PBEsol predicts that SnGe₅S₂Te₄ in Cm, No. 8 (remark: without LO-TO splitting) has a top zone-centre optical mode of 203 cm⁻¹.
PET-MAD-S 1.6 (machine-learned potential) predicts that Ba₂CN₂BrI in Cm, No. 8 has a heat of formation of -1.65 eV per atom.
PET-OMAD-S (machine-learned potential) predicts that t-HfO₂ has a bulk modulus of 182 GPa. As measured, HfO2 (PbCl2 type, Pnma) has a bulk modulus of 340 GPa.
PBEsol gives Al₅C₃N in P6₃mc, No. 186 ((0001)-plane biaxial strain: +1%) a static ε_r of 15.8.